Calculated properties

When a substrate-free HfO2 film with a thickness of 8 cation layers, cut parallel to the (101) plane of the polar Pca21 crystal (polar axis c, at +3% biaxial strain, with 1 × (OH⁻ added on the positive face and H⁺ added on the negative face) per 39 Å² cell) is calculated with r2SCAN+rVV10 (remark: not checked against measurements), the ECoN in cation layer 1 (numbered from the positive face of the polarization) is 5.6, the ECoN in cation layer 2 (numbered from the positive face of the polarization) is 6.1, the ECoN in cation layer 3 (numbered from the positive face of the polarization) is 6.8, the ECoN in cation layer 4 (numbered from the positive face of the polarization) is 6.7, the ECoN in cation layer 5 (numbered from the positive face of the polarization) is 6.7 and the ECoN in cation layer 6 (numbered from the positive face of the polarization) is 6.6.